Calculated properties

Ca₂LaPt₂ in R3̄, #148
functional: r2SCAN
shear modulus of elasticity: 19 GPa
E: 52 GPa

Na₄O₄Pb in P1̄, #2
functional: r2SCAN
shear modulus of elasticity: 23 GPa
E: 59 GPa

TaNbTc2 in Fm-3m
functional: r2SCAN
shear modulus of elasticity: 132 GPa
E: 338 GPa

BCaO₅P in P3₁21, #152
functional: r2SCAN
shear modulus of elasticity: 60 GPa
E: 151 GPa